Relaxed structures from a DFT study of these cases:
- MoOCl4 adsorbed on Si(110), with one H on each top Si atom
- the reaction Si-H* + MoOCl4 → Si-(MoOCl4·H)* on Si(110), with one H on each top Si atom
- the reaction Si-H* + MoOCl4 → Si-MoOCl3* + HCl on Si(110), with one H on each top Si atom
- the reaction Si-H* + MoOCl4 → Si-Cl* + MoHOCl3 on Si(110), with one H on each top Si atom
- the reaction MoOCl4 → MoOCl3* + Cl* (opening one of the surface's Si-Si bonds) on Si(110), with one H on each top Si atom

They can include metastable forms and reference structures, such as a clean host or a free molecule. Learned potentials proposed many of the starting structures, and made any amorphous part.

A slab (Cl4H24MoOSi60), relaxed in r2SCAN+rVV10 with the first 24 atoms held:
90
Lattice="11.531 0 0 0 10.8715 0 0 0 30" pbc="T T F"
H 0 0.874 6
H 3.844 0.874 6
H 7.687 0.874 6
H 1.922 3.203 6
H 5.766 3.203 6
H 9.609 3.203 6
H 0 6.31 6
H 3.844 6.31 6
H 7.687 6.31 6
H 1.922 8.639 6
H 5.766 8.639 6
H 9.609 8.639 6
Si 0 0 7.214
Si 3.844 0 7.214
Si 7.687 0 7.214
Si 1.922 4.077 7.214
Si 5.766 4.077 7.214
Si 9.609 4.077 7.214
Si 0 5.436 7.214
Si 3.844 5.436 7.214
Si 7.687 5.436 7.214
Si 1.922 9.513 7.214
Si 5.766 9.513 7.214
Si 9.609 9.513 7.214
Si 0.001 1.356 9.13
Si 3.847 1.357 9.13
Si 7.686 1.357 9.13
Si 1.922 2.717 9.126
Si 5.765 2.72 9.131
Si 9.607 2.718 9.127
Si 0.001 6.796 9.127
Si 3.846 6.794 9.13
Si 7.687 6.793 9.131
Si 1.923 8.155 9.129
Si 5.765 8.156 9.132
Si 9.606 8.155 9.129
Si 1.924 4.079 11.04
Si 9.61 4.078 11.042
Si -0.001 5.44 11.045
Si 11.529 10.867 11.048
Si 3.846 0.001 11.051
Si 7.681 0.001 11.05
Si 5.767 4.077 11.052
Si 3.844 5.441 11.052
Si 7.685 5.441 11.056
Si 1.927 9.51 11.05
Si 5.767 9.503 11.061
Si 9.605 9.509 11.05
Si 0.002 1.354 12.964
Si 3.845 1.36 12.969
Si 7.689 1.36 12.968
Si 1.918 2.718 12.952
Si 5.764 2.725 12.977
Si 9.611 2.719 12.955
Si 0.001 6.801 12.962
Si 3.846 6.785 12.984
Si 7.686 6.783 12.99
Si 1.925 8.155 12.972
Si 5.765 8.157 12.996
Si 9.603 8.154 12.972
Si 3.838 0.007 14.889
Si 7.697 0.007 14.888
Si 1.903 4.073 14.864
Si 5.761 4.091 14.896
Si 9.623 4.073 14.868
Si 3.823 5.416 14.902
Si 7.698 5.413 14.91
Si 11.528 5.433 14.865
Si 1.928 9.521 14.884
Si 5.768 9.541 14.905
Si 9.612 9.524 14.88
Si 0.004 10.864 14.881
H 1.848 3.168 16.046
H 0.004 0.868 16.091
H 3.811 0.899 16.086
H 7.728 0.901 16.084
H 5.754 3.171 16.081
H 9.676 3.169 16.051
H 0 6.3 16.081
H 3.799 6.309 16.096
H 7.718 6.302 16.108
H 1.934 8.646 16.096
H 5.766 8.666 16.117
H 9.613 8.65 16.092
Cl 7.977 3.389 18.341
Cl 5.813 1.066 18.38
Cl 3.516 3.25 18.356
Cl 5.676 5.556 18.401
Mo 5.748 3.307 18.918
O 5.754 3.297 20.567

A slab (Cl4H24MoOSi60), relaxed in r2SCAN+rVV10 with the first 24 atoms held:
90
Lattice="11.531 0 0 0 10.8715 0 0 0 30" pbc="T T F"
H 0 0.874 6
H 3.844 0.874 6
H 7.687 0.874 6
H 1.922 3.203 6
H 5.766 3.203 6
H 9.609 3.203 6
H 0 6.31 6
H 3.844 6.31 6
H 7.687 6.31 6
H 1.922 8.639 6
H 5.766 8.639 6
H 9.609 8.639 6
Si 0 0 7.214
Si 3.844 0 7.214
Si 7.687 0 7.214
Si 1.922 4.077 7.214
Si 5.766 4.077 7.214
Si 9.609 4.077 7.214
Si 0 5.436 7.214
Si 3.844 5.436 7.214
Si 7.687 5.436 7.214
Si 1.922 9.513 7.214
Si 5.766 9.513 7.214
Si 9.609 9.513 7.214
Si -0.001 1.357 9.13
Si 3.844 1.358 9.129
Si 7.687 1.357 9.13
Si 1.921 2.718 9.128
Si 5.767 2.719 9.129
Si 9.61 2.719 9.13
Si -0.001 6.794 9.13
Si 3.843 6.796 9.124
Si 7.687 6.794 9.13
Si 1.922 8.156 9.13
Si 5.767 8.156 9.13
Si 9.609 8.156 9.13
Si 1.921 4.075 11.046
Si 5.766 4.075 11.049
Si 3.844 5.436 11.038
Si 0.001 0.003 11.053
Si 3.845 0.003 11.051
Si 7.688 0.003 11.053
Si 9.609 4.074 11.052
Si 0 5.438 11.051
Si 7.689 5.437 11.051
Si 1.921 9.511 11.051
Si 5.765 9.511 11.052
Si 9.608 9.512 11.052
Si 0.003 1.361 12.975
Si 3.844 1.361 12.971
Si 7.684 1.36 12.975
Si 1.924 2.727 12.972
Si 5.765 2.727 12.976
Si 9.61 2.72 12.976
Si -0.001 6.791 12.975
Si 3.843 6.785 12.956
Si 7.687 6.791 12.974
Si 1.924 8.152 12.97
Si 5.764 8.151 12.97
Si 9.61 8.155 12.973
Si 1.924 4.089 14.888
Si 5.764 4.089 14.894
Si 9.608 4.087 14.888
Si 0.001 5.429 14.892
Si 3.845 5.436 14.875
Si 7.686 5.431 14.891
Si 1.925 9.515 14.883
Si 5.763 9.515 14.884
Si 9.611 9.524 14.884
Si 0.006 10.864 14.886
Si 3.844 10.862 14.88
Si 7.684 10.861 14.885
H 3.846 6.367 16.038
H 0.012 0.864 16.1
H 3.843 0.866 16.089
H 7.681 0.865 16.096
H 1.924 3.186 16.076
H 5.766 3.198 16.092
H 9.606 3.208 16.096
H 7.692 6.314 16.096
H 11.526 6.306 16.1
H 1.927 8.64 16.094
H 5.76 8.64 16.096
H 9.613 8.647 16.094
O 2.268 5.347 17.955
Cl 3.875 2.664 18.395
Cl 5.363 5.426 18.46
Mo 3.258 4.754 19.143
Cl 1.81 3.671 20.552
Cl 3.389 6.414 20.713

A slab (Cl4H24MoOSi60), relaxed in r2SCAN+rVV10 with the first 24 atoms held:
90
Lattice="11.531 0 0 0 10.8715 0 0 0 30" pbc="T T F"
H 0 0.874 6
H 3.844 0.874 6
H 7.687 0.874 6
H 1.922 3.203 6
H 5.766 3.203 6
H 9.609 3.203 6
H 0 6.31 6
H 3.844 6.31 6
H 7.687 6.31 6
H 1.922 8.639 6
H 5.766 8.639 6
H 9.609 8.639 6
Si 0 0 7.214
Si 3.844 0 7.214
Si 7.687 0 7.214
Si 1.922 4.077 7.214
Si 5.766 4.077 7.214
Si 9.609 4.077 7.214
Si 0 5.436 7.214
Si 3.844 5.436 7.214
Si 7.687 5.436 7.214
Si 1.922 9.513 7.214
Si 5.766 9.513 7.214
Si 9.609 9.513 7.214
Si 0.001 1.357 9.13
Si 3.844 1.357 9.13
Si 7.689 1.357 9.131
Si 1.92 2.719 9.13
Si 5.765 2.717 9.128
Si 9.61 2.719 9.13
Si 0.001 6.793 9.131
Si 3.844 6.795 9.126
Si 7.688 6.795 9.126
Si 1.921 8.157 9.131
Si 5.765 8.156 9.13
Si 9.609 8.157 9.131
Si 5.766 4.074 11.047
Si 3.842 5.435 11.041
Si 7.687 5.435 11.041
Si 5.767 9.513 11.05
Si -0.001 0.004 11.054
Si 3.843 0.004 11.054
Si 7.687 0.004 11.055
Si 1.923 4.073 11.053
Si 9.61 4.073 11.052
Si -0.001 5.437 11.053
Si 1.922 9.513 11.053
Si 9.611 9.512 11.053
Si 0.001 1.359 12.978
Si 3.847 1.359 12.979
Si 7.686 1.359 12.979
Si 1.922 2.722 12.98
Si 5.765 2.726 12.973
Si 9.607 2.722 12.98
Si 0.001 6.792 12.976
Si 3.845 6.789 12.958
Si 7.687 6.789 12.958
Si 1.923 8.153 12.972
Si 5.765 8.153 12.967
Si 9.607 8.153 12.972
Si 1.925 4.09 14.894
Si 5.766 4.09 14.892
Si 9.607 4.089 14.894
Si 0 5.43 14.893
Si 3.844 5.436 14.876
Si 7.687 5.435 14.877
Si 1.925 9.516 14.888
Si 5.766 9.512 14.885
Si 9.607 9.516 14.888
Si 0 10.857 14.886
Si 3.847 10.859 14.89
Si 7.684 10.859 14.89
H 3.837 6.361 16.046
H 7.696 6.36 16.048
H 0.001 0.861 16.097
H 3.849 0.864 16.101
H 7.682 0.864 16.101
H 1.929 3.21 16.101
H 5.765 3.191 16.083
H 9.601 3.21 16.101
H 0 6.311 16.099
H 1.924 8.637 16.096
H 5.766 8.63 16.09
H 9.607 8.637 16.096
Cl 4.186 4.565 18.513
Cl 7.34 4.559 18.519
Cl 4.19 7.722 18.568
Cl 7.346 7.717 18.574
Mo 5.765 6.134 19.119
O 5.761 6.105 20.768

A slab (Cl4H24MoOSi60), relaxed in r2SCAN+rVV10 with the first 24 atoms held:
90
Lattice="11.531 0 0 0 10.8715 0 0 0 30" pbc="T T F"
H 0 0.874 6
H 3.844 0.874 6
H 7.687 0.874 6
H 1.922 3.203 6
H 5.766 3.203 6
H 9.609 3.203 6
H 0 6.31 6
H 3.844 6.31 6
H 7.687 6.31 6
H 1.922 8.639 6
H 5.766 8.639 6
H 9.609 8.639 6
Si 0 0 7.214
Si 3.844 0 7.214
Si 7.687 0 7.214
Si 1.922 4.077 7.214
Si 5.766 4.077 7.214
Si 9.609 4.077 7.214
Si 0 5.436 7.214
Si 3.844 5.436 7.214
Si 7.687 5.436 7.214
Si 1.922 9.513 7.214
Si 5.766 9.513 7.214
Si 9.609 9.513 7.214
Si -0.001 1.357 9.13
Si 3.843 1.357 9.13
Si 7.686 1.357 9.13
Si 1.923 2.719 9.129
Si 5.766 2.718 9.126
Si 9.611 2.718 9.13
Si -0.001 6.794 9.13
Si 3.842 6.794 9.13
Si 7.687 6.795 9.127
Si 1.923 8.156 9.13
Si 5.766 8.156 9.13
Si 9.611 8.156 9.129
Si 1.921 4.075 11.048
Si 5.764 4.077 11.04
Si 7.689 5.438 11.044
Si 0.003 0 11.051
Si 3.847 0.003 11.053
Si 7.688 0.001 11.052
Si 9.608 4.076 11.05
Si 0.002 5.439 11.051
Si 3.845 5.439 11.052
Si 1.923 9.51 11.054
Si 5.763 9.509 11.054
Si 9.607 9.511 11.05
Si 3.847 1.363 12.973
Si 7.683 1.361 12.971
Si 11.53 1.358 12.97
Si 1.923 2.72 12.968
Si 5.769 2.732 12.962
Si 9.61 2.72 12.972
Si -0.001 6.795 12.973
Si 3.843 6.783 12.983
Si 7.686 6.789 12.966
Si 1.927 8.154 12.976
Si 5.766 8.151 12.976
Si 9.61 8.155 12.972
Si 3.85 -0.001 14.888
Si 1.915 4.076 14.884
Si 5.771 4.085 14.882
Si 9.608 4.084 14.886
Si 0 5.426 14.882
Si 3.841 5.416 14.901
Si 7.693 5.433 14.883
Si 1.926 9.526 14.885
Si 5.767 9.52 14.887
Si 9.607 9.523 14.882
Si 0.002 10.864 14.883
Si 7.686 10.868 14.885
H 5.795 3.153 16.043
H 3.851 0.876 16.098
H 7.683 0.872 16.095
H 11.529 0.869 16.093
H 1.891 3.187 16.082
H 9.608 3.206 16.095
H 0 6.303 16.092
H 3.827 6.301 16.104
H 7.713 6.338 16.068
H 5.768 8.644 16.098
H 9.61 8.649 16.093
H 1.928 8.652 16.097
O 3.879 3.171 18.01
Cl 5.994 5.442 18.384
Cl 6.899 2.448 18.662
Mo 4.95 3.552 19.213
Cl 3.817 4.965 20.611
Cl 4.626 1.908 20.773

A slab (Cl4H24MoOSi60), relaxed in r2SCAN+rVV10 with the first 24 atoms held:
90
Lattice="11.531 0 0 0 10.8715 0 0 0 30" pbc="T T F"
H 0 0.874 6
H 3.844 0.874 6
H 7.687 0.874 6
H 1.922 3.203 6
H 5.766 3.203 6
H 9.609 3.203 6
H 0 6.31 6
H 3.844 6.31 6
H 7.687 6.31 6
H 1.922 8.639 6
H 5.766 8.639 6
H 9.609 8.639 6
Si 0 0 7.214
Si 3.844 0 7.214
Si 7.687 0 7.214
Si 1.922 4.077 7.214
Si 5.766 4.077 7.214
Si 9.609 4.077 7.214
Si 0 5.436 7.214
Si 3.844 5.436 7.214
Si 7.687 5.436 7.214
Si 1.922 9.513 7.214
Si 5.766 9.513 7.214
Si 9.609 9.513 7.214
Si 0.002 1.358 9.129
Si 3.844 1.358 9.129
Si 7.688 1.357 9.131
Si 1.921 2.719 9.129
Si 5.764 2.718 9.13
Si 9.609 2.718 9.129
Si 0.001 6.794 9.131
Si 3.845 6.794 9.129
Si 7.689 6.796 9.123
Si 1.921 8.156 9.131
Si 5.765 8.156 9.129
Si 9.609 8.157 9.13
Si 3.843 5.435 11.049
Si 7.687 5.434 11.035
Si 5.766 9.513 11.049
Si 9.611 9.514 11.05
Si -0.001 0.004 11.051
Si 3.844 0.006 11.052
Si 7.686 0.006 11.056
Si 1.922 4.074 11.051
Si 5.768 4.073 11.052
Si 9.61 4.072 11.051
Si 11.53 5.436 11.052
Si 1.924 9.513 11.054
Si 7.689 6.79 12.947
Si 0 1.359 12.974
Si 3.849 1.364 12.974
Si 7.687 1.355 12.986
Si 1.921 2.72 12.974
Si 5.769 2.731 12.986
Si 9.606 2.722 12.979
Si 0 6.791 12.974
Si 3.845 6.79 12.968
Si 1.921 8.154 12.973
Si 5.765 8.153 12.964
Si 9.608 8.154 12.966
Si 1.922 4.087 14.884
Si 5.77 4.105 14.901
Si 9.605 4.092 14.89
Si 3.839 5.436 14.888
Si 7.693 5.447 14.866
Si 11.53 5.429 14.891
Si 1.926 9.521 14.886
Si 5.762 9.507 14.883
Si 9.612 9.509 14.885
Si 7.686 10.849 14.897
Si 3.848 10.862 14.88
Si 11.53 10.859 14.883
H 7.716 6.391 16.017
H 3.853 0.864 16.093
H 7.686 0.85 16.109
H 11.527 0.863 16.094
H 1.924 3.21 16.094
H 5.78 3.219 16.103
H 9.594 3.209 16.095
H 0.004 6.309 16.098
H 3.814 6.329 16.084
H 5.74 8.619 16.083
H 9.627 8.625 16.089
H 1.934 8.651 16.101
O 5.871 5.672 17.896
Cl 7.679 8.215 18.455
Cl 8.9 5.327 18.626
Mo 6.819 6.19 19.151
Cl 5.374 7.408 20.446
Cl 6.687 4.539 20.727

A slab (Cl4H24MoOSi60), relaxed in r2SCAN+rVV10 with the first 24 atoms held:
90
Lattice="11.531 0 0 0 10.8715 0 0 0 30" pbc="T T F"
H 0 0.874 6
H 3.844 0.874 6
H 7.687 0.874 6
H 1.922 3.203 6
H 5.766 3.203 6
H 9.609 3.203 6
H 0 6.31 6
H 3.844 6.31 6
H 7.687 6.31 6
H 1.922 8.639 6
H 5.766 8.639 6
H 9.609 8.639 6
Si 0 0 7.214
Si 3.844 0 7.214
Si 7.687 0 7.214
Si 1.922 4.077 7.214
Si 5.766 4.077 7.214
Si 9.609 4.077 7.214
Si 0 5.436 7.214
Si 3.844 5.436 7.214
Si 7.687 5.436 7.214
Si 1.922 9.513 7.214
Si 5.766 9.513 7.214
Si 9.609 9.513 7.214
Si 0.001 1.359 9.127
Si 3.847 1.359 9.127
Si 7.689 1.356 9.13
Si 1.92 2.721 9.13
Si 5.766 2.721 9.13
Si 9.606 2.721 9.13
Si 0 6.793 9.129
Si 3.847 6.793 9.129
Si 7.689 6.792 9.133
Si 1.92 8.153 9.127
Si 5.765 8.156 9.131
Si 9.606 8.156 9.131
Si 11.528 -0.001 11.042
Si 1.924 4.082 11.049
Si 1.924 9.507 11.046
Si 3.842 10.87 11.042
Si 7.685 0.001 11.052
Si 5.772 4.075 11.052
Si 9.607 4.075 11.052
Si 3.846 5.441 11.052
Si 7.685 5.447 11.063
Si 11.524 5.44 11.051
Si 5.77 9.507 11.056
Si 9.61 9.506 11.056
Si 0.004 1.357 12.955
Si 3.844 1.357 12.955
Si 7.689 1.35 12.977
Si 1.92 2.722 12.965
Si 5.764 2.718 12.97
Si 9.607 2.718 12.97
Si 3.851 6.794 12.975
Si 7.689 6.791 13
Si 11.527 6.794 12.974
Si 1.919 8.148 12.964
Si 5.766 8.167 12.992
Si 9.605 8.167 12.992
Si 0.015 0.005 14.87
Si 3.826 0.005 14.87
Si 1.923 4.082 14.881
Si 5.759 4.068 14.892
Si 9.617 4.068 14.892
Si 3.844 5.424 14.883
Si 7.687 5.406 14.91
Si 11.529 5.423 14.882
Si 1.922 9.517 14.867
Si 5.752 9.537 14.913
Si 9.624 9.536 14.911
Si 7.687 10.863 14.9
H 3.771 0.912 16.05
H 0.073 0.91 16.051
H 7.691 0.923 16.074
H 1.92 3.206 16.091
H 5.724 3.173 16.087
H 9.646 3.173 16.087
H 0.003 6.299 16.093
H 3.845 6.298 16.093
H 7.689 6.283 16.12
H 1.919 8.649 16.082
H 5.728 8.644 16.107
H 9.644 8.645 16.106
Cl 5.453 0.8 18.332
Cl 9.92 0.811 18.343
Cl 7.681 3.061 18.371
Cl 7.691 9.436 18.392
Mo 7.685 0.816 18.921
O 7.682 0.825 20.57

A slab (Cl3H23MoOSi60), relaxed in r2SCAN+rVV10 with the first 24 atoms held:
88
Lattice="11.531 0 0 0 10.8715 0 0 0 30" pbc="T T F"
H 0 0.874 6
H 3.844 0.874 6
H 7.687 0.874 6
H 1.922 3.203 6
H 5.766 3.203 6
H 9.609 3.203 6
H 0 6.31 6
H 3.844 6.31 6
H 7.687 6.31 6
H 1.922 8.639 6
H 5.766 8.639 6
H 9.609 8.639 6
Si 0 0 7.214
Si 3.844 0 7.214
Si 7.687 0 7.214
Si 1.922 4.077 7.214
Si 5.766 4.077 7.214
Si 9.609 4.077 7.214
Si 0 5.436 7.214
Si 3.844 5.436 7.214
Si 7.687 5.436 7.214
Si 1.922 9.513 7.214
Si 5.766 9.513 7.214
Si 9.609 9.513 7.214
Si 0 1.357 9.127
Si 3.853 1.358 9.129
Si 7.679 1.358 9.129
Si 1.927 2.713 9.117
Si 9.604 2.713 9.117
Si 0 6.802 9.121
Si 3.851 6.79 9.132
Si 7.679 6.79 9.132
Si 1.93 8.156 9.129
Si 5.766 8.159 9.134
Si 9.601 8.156 9.129
Si 5.765 2.731 9.161
Si 1.929 4.077 11.021
Si 9.603 4.077 11.021
Si 0 5.431 11.022
Si 1.936 9.519 11.046
Si 9.595 9.519 11.045
Si 0 10.867 11.044
Si 3.858 0.016 11.059
Si 7.672 0.016 11.059
Si 5.765 4.057 11.129
Si 3.855 5.436 11.056
Si 7.676 5.435 11.055
Si 5.765 9.502 11.067
Si 1.92 2.723 12.928
Si 9.611 2.724 12.928
Si 0 6.807 12.917
Si 1.931 8.145 12.948
Si 9.6 8.144 12.947
Si 0 1.357 12.956
Si 3.85 1.368 12.988
Si 7.681 1.368 12.988
Si 3.85 6.768 12.988
Si 7.681 6.768 12.987
Si 5.765 8.158 13.004
Si 5.765 2.752 13.133
Si 1.887 4.083 14.826
Si 9.642 4.083 14.827
Si -0.001 5.465 14.818
Si 3.843 5.409 14.917
Si 7.687 5.41 14.915
Si 1.907 9.494 14.859
Si 9.624 9.493 14.858
Si 5.766 9.55 14.915
Si 0 10.855 14.863
Si 3.808 10.855 14.883
Si 7.724 10.854 14.881
Si 5.766 4.058 15.165
H 1.708 3.135 15.957
H 9.817 3.136 15.959
H 0 6.326 16.039
H 11.529 0.838 16.087
H 3.7 0.858 16.083
H 7.836 0.856 16.081
H 3.741 6.353 16.068
H 7.789 6.357 16.065
H 1.894 8.624 16.073
H 9.636 8.623 16.072
H 5.767 8.673 16.124
O 5.776 1.399 17.363
Mo 5.767 3.014 17.733
Cl 3.592 3.721 17.75
Cl 7.935 3.744 17.757
Cl 5.763 3.288 20.027

A slab (Cl3H23MoOSi60), relaxed in r2SCAN+rVV10 with the first 24 atoms held:
88
Lattice="11.531 0 0 0 10.8715 0 0 0 30" pbc="T T F"
H 0 0.874 6
H 3.844 0.874 6
H 7.687 0.874 6
H 1.922 3.203 6
H 5.766 3.203 6
H 9.609 3.203 6
H 0 6.31 6
H 3.844 6.31 6
H 7.687 6.31 6
H 1.922 8.639 6
H 5.766 8.639 6
H 9.609 8.639 6
Si 0 0 7.214
Si 3.844 0 7.214
Si 7.687 0 7.214
Si 1.922 4.077 7.214
Si 5.766 4.077 7.214
Si 9.609 4.077 7.214
Si 0 5.436 7.214
Si 3.844 5.436 7.214
Si 7.687 5.436 7.214
Si 1.922 9.513 7.214
Si 5.766 9.513 7.214
Si 9.609 9.513 7.214
Si 0 1.362 9.124
Si 3.848 1.356 9.133
Si 7.683 1.356 9.134
Si 1.927 2.712 9.123
Si 5.766 2.717 9.138
Si 9.604 2.712 9.123
Si 0 6.799 9.126
Si 3.848 6.796 9.126
Si 7.683 6.796 9.126
Si 1.926 8.157 9.128
Si 5.765 8.16 9.135
Si 9.605 8.157 9.128
Si 0 0.008 11.043
Si 1.927 4.065 11.041
Si 9.604 4.065 11.041
Si 0 5.412 11.024
Si 3.85 5.424 11.035
Si 7.681 5.423 11.035
Si 1.927 9.53 11.037
Si 9.604 9.53 11.037
Si 3.852 0.021 11.072
Si 7.678 0.021 11.073
Si 5.765 4.06 11.077
Si 5.765 9.523 11.057
Si 0 6.773 12.925
Si 3.843 6.81 12.924
Si 7.688 6.81 12.924
Si 1.905 8.139 12.925
Si 9.626 8.139 12.925
Si 0 1.355 12.971
Si 3.848 1.364 13.02
Si 7.682 1.365 13.021
Si 1.922 2.715 12.967
Si 9.608 2.715 12.967
Si 5.765 8.171 12.981
Si 5.765 2.752 13.061
Si 1.902 9.467 14.842
Si 9.628 9.467 14.842
Si 1.908 4.096 14.862
Si 9.622 4.096 14.863
Si 5.765 4.266 14.906
Si -0.001 5.448 14.857
Si 3.776 5.512 14.879
Si 7.754 5.512 14.879
Si 5.765 9.517 14.919
Si -0.001 10.832 14.861
Si 3.806 10.816 14.902
Si 7.725 10.817 14.902
H 3.709 6.43 16.048
H 7.822 6.43 16.048
H 3.629 0.742 16.147
H 7.901 0.742 16.148
H 11.53 0.813 16.089
H 1.907 3.238 16.084
H 9.623 3.238 16.084
H 0 6.331 16.063
H 1.881 8.588 16.051
H 5.765 8.604 16.103
H 9.649 8.588 16.05
O 5.765 1.831 16.153
Mo 5.763 3.14 17.238
Cl 5.765 5.4 17.912
Cl 3.835 2.686 18.294
Cl 7.691 2.686 18.296

A slab (Cl4H24MoOSi60), relaxed in r2SCAN+rVV10 with the first 24 atoms held:
90
Lattice="11.531 0 0 0 10.8715 0 0 0 30" pbc="T T F"
H 0 0.874 6
H 3.844 0.874 6
H 7.687 0.874 6
H 1.922 3.203 6
H 5.766 3.203 6
H 9.609 3.203 6
H 0 6.31 6
H 3.844 6.31 6
H 7.687 6.31 6
H 1.922 8.639 6
H 5.766 8.639 6
H 9.609 8.639 6
Si 0 0 7.214
Si 3.844 0 7.214
Si 7.687 0 7.214
Si 1.922 4.077 7.214
Si 5.766 4.077 7.214
Si 9.609 4.077 7.214
Si 0 5.436 7.214
Si 3.844 5.436 7.214
Si 7.687 5.436 7.214
Si 1.922 9.513 7.214
Si 5.766 9.513 7.214
Si 9.609 9.513 7.214
Si 0.001 1.359 9.13
Si 3.846 1.356 9.129
Si 7.69 1.356 9.129
Si 1.921 2.722 9.13
Si 5.764 2.718 9.123
Si 9.608 2.72 9.131
Si 0.002 6.793 9.129
Si 3.845 6.793 9.131
Si 7.689 6.793 9.131
Si 1.921 8.155 9.129
Si 5.766 8.156 9.132
Si 9.609 8.155 9.128
Si 3.842 -0.001 11.049
Si 7.687 -0.001 11.047
Si 5.769 4.078 11.038
Si 11.53 0 11.051
Si 1.927 4.078 11.052
Si 9.611 4.079 11.051
Si -0.001 5.439 11.051
Si 3.845 5.444 11.057
Si 7.684 5.444 11.055
Si 1.925 9.508 11.051
Si 5.768 9.505 11.058
Si 9.612 9.506 11.051
Si 5.764 2.719 12.945
Si 0.003 1.359 12.97
Si 3.848 1.355 12.967
Si 7.69 1.357 12.962
Si 1.923 2.721 12.971
Si 9.607 2.721 12.97
Si 0.003 6.792 12.975
Si 3.852 6.791 12.988
Si 7.685 6.791 12.986
Si 1.924 8.152 12.975
Si 5.764 8.167 12.995
Si 9.607 8.153 12.975
Si 3.838 0.008 14.891
Si 7.693 0.011 14.888
Si 1.923 4.077 14.889
Si 5.768 4.064 14.863
Si 9.612 4.078 14.89
Si 0.001 5.424 14.885
Si 3.849 5.411 14.897
Si 7.683 5.413 14.894
Si 1.925 9.525 14.882
Si 5.768 9.544 14.911
Si 9.608 9.527 14.881
Si 0 10.866 14.883
H 5.769 3.135 16.024
H 0.001 0.871 16.092
H 3.798 0.907 16.08
H 7.736 0.913 16.076
H 1.907 3.194 16.093
H 9.618 3.196 16.094
H 0.004 6.302 16.094
H 3.861 6.283 16.109
H 7.676 6.286 16.106
H 1.92 8.651 16.094
H 5.774 8.662 16.115
H 9.605 8.653 16.092
O 5.764 0.352 17.896
Cl 4.143 3.025 18.386
Cl 7.297 3.052 18.448
Mo 5.719 1.486 19.104
Cl 4.101 0.725 20.54
Cl 7.27 0.773 20.632

A slab (Cl4H24MoOSi60), relaxed in r2SCAN+rVV10 with the first 24 atoms held:
90
Lattice="11.531 0 0 0 10.8715 0 0 0 30" pbc="T T F"
H 0 0.874 6
H 3.844 0.874 6
H 7.687 0.874 6
H 1.922 3.203 6
H 5.766 3.203 6
H 9.609 3.203 6
H 0 6.31 6
H 3.844 6.31 6
H 7.687 6.31 6
H 1.922 8.639 6
H 5.766 8.639 6
H 9.609 8.639 6
Si 0 0 7.214
Si 3.844 0 7.214
Si 7.687 0 7.214
Si 1.922 4.077 7.214
Si 5.766 4.077 7.214
Si 9.609 4.077 7.214
Si 0 5.436 7.214
Si 3.844 5.436 7.214
Si 7.687 5.436 7.214
Si 1.922 9.513 7.214
Si 5.766 9.513 7.214
Si 9.609 9.513 7.214
Si 0.002 1.36 9.128
Si 3.845 1.357 9.131
Si 7.688 1.358 9.129
Si 1.921 2.722 9.13
Si 5.763 2.72 9.13
Si 9.608 2.72 9.13
Si 0.003 6.792 9.13
Si 3.845 6.791 9.131
Si 7.688 6.791 9.131
Si 1.922 8.155 9.131
Si 5.765 8.155 9.13
Si 9.609 8.154 9.124
Si 7.686 0.003 11.048
Si 11.53 0.004 11.048
Si 9.611 9.511 11.038
Si 3.842 0.004 11.054
Si 1.926 4.074 11.054
Si 5.77 4.073 11.054
Si 9.611 4.074 11.052
Si 3.844 5.438 11.054
Si 7.686 5.439 11.053
Si 11.53 5.437 11.052
Si 1.924 9.511 11.051
Si 5.768 9.51 11.052
Si 7.69 1.348 12.975
Si 0.001 1.35 12.975
Si 3.847 1.355 12.979
Si 1.919 2.717 12.976
Si 5.768 2.716 12.973
Si 9.607 2.716 12.974
Si 0.001 6.797 12.971
Si 3.847 6.795 12.975
Si 7.691 6.798 12.972
Si 1.921 8.158 12.975
Si 5.765 8.16 12.977
Si 9.608 8.164 12.958
Si 1.92 4.086 14.886
Si 5.771 4.087 14.883
Si 9.612 4.086 14.883
Si 3.844 5.426 14.886
Si 7.691 5.433 14.886
Si 11.529 5.434 14.886
Si 1.921 9.518 14.892
Si 5.768 9.52 14.895
Si 9.609 9.514 14.879
Si 3.842 10.861 14.891
Si 7.688 10.861 14.898
Si 11.529 10.86 14.892
H 9.606 8.579 16.038
H 0.005 0.889 16.082
H 3.84 0.867 16.099
H 7.69 0.892 16.085
H 1.915 3.213 16.099
H 5.771 3.209 16.092
H 9.611 3.211 16.092
H 0 6.31 16.096
H 3.846 6.301 16.095
H 7.692 6.309 16.096
H 1.922 8.639 16.099
H 5.757 8.633 16.094
O 11.163 9.593 17.985
Cl 9.567 1.42 18.367
Cl 8.037 9.547 18.403
Mo 10.139 10.19 19.145
Cl 11.529 0.397 20.615
Cl 9.947 8.515 20.695
